[HSE] AuCs3Br2 (space group I4/mmm, no. 139): E_f = -1.40 eV/atom
[WC] CaAg2GaS4 (space group I-42m): mean density of states in a window of roughly ±0.2 eV centred on E_F = 0.300 states/eV per atom
[GGA-PBEsol] Zn4AgPtLa2 (space group Amm2, no. 38): lowest optical phonon frequency at Γ (imaginary shown as negative) = 67.09 cm⁻¹, EPC constant λ = 0.512, electronic mean free path at T = 300 K = 4.068 nm
[GGA-PBEsol] BiRbSeTe (space group R3m, no. 160): lowest optical phonon frequency at Γ (imaginary shown as negative) = 55.17 cm⁻¹